an O vacancy near the interface of GeO2 on Ge(001), 5.1 Å into the amorphous GeO2 from interface 2, total charge 0, reaction: Ge-Ge + H2O → Ge-OH + H-Ge by r2SCAN+rVV10 (remark: one path at one site in one model; may include a change elsewhere in the stack; the top is that of the reactants' approach, before the bond breaks; not checked against measurements) => apparent activation energy relative to the separated neutral site and gas-phase H$_2$O -0.17 eV
an O vacancy near the interface of SiO2 on Si0.75Ge0.25(001) strained to Si, 0.9 Å into the Si0.75Ge0.25 from interface 1, total charge 0, reaction: Si-Si + H2O → Si-OH + H-Si by RPBE (remark: one path at one site in one model; the bonds that change differ from those named; not checked against measurements) => apparent activation energy relative to the separated neutral site and gas-phase H$_2$O 1.06 eV, energy of the reaction-path end point relative to the neutral site and H$_2$O at infinite separation -0.24 eV
a regular Si-O bond near the interface of SiO2 on the polar faces of Al0.25Ga0.75N, 1.6 Å into the amorphous SiO2 from interface 1, the metal face, (0001), of Al0.25Ga0.75N against SiO2, total charge 0, reaction: Si-O + H2O → Si-OH + H-O by HSE06 (remark: one path at one site in one model; may include a change elsewhere in the stack; not checked against measurements) => apparent activation energy relative to the separated neutral site and gas-phase H$_2$O 0.74 eV, energy of the reaction-path end point relative to the neutral site and H$_2$O at infinite separation -2.32 eV
a regular Si-N bond near the interface of nitrided SiO2 on the polar faces of 4H-SiC, 1.2 Å into the 4H-SiC from interface 2, the C face, (000-1), of 4H-SiC against nitrided SiO2, total charge 0, reaction: among the atoms of Si-N + H2O, a step that breaks O-H and forms N-H and Si-O by RPBE (remark: one path at one site in one model; a more direct path may be much lower; not checked against measurements) => apparent activation energy relative to the separated neutral site and gas-phase H$_2$O 2.13 eV